First-principles data

With DFT (r2SCAN), we obtain for Al₂S₂Se (I4₁md) a mean atomic volume of 24.5 Å^3/atom.

With DFT-PBEsol, we obtain for the (0 1 0) surface of Hf₂NbVN₄ (Cm) (d_slab = 6.2 Å) a specific surface energy of 2.75 J m-2.

Calculations on the (1 1 0) surface of CaAuAgIn (F4̄3m) (d_slab = 4.9 Å) with DFT (LDA) (remark: doubtful: it includes the strain energy of another functional's geometry) yield a specific surface energy of 0.79 J m-2.

With r²SCAN+SOC, we obtain for the (0001) surface of Mg₄IrCu₂ (R3̄m) (d_slab = 7.0 Å) a work function of 3.30 eV.